First-principles data

Within PBEsol, BaSrCu₂O₃ [P1̄] is found to have an energy of mixing from Ba2Cu2O3 and Sr2Cu2O3 in the C2/m structure of 9.479 meV/atom.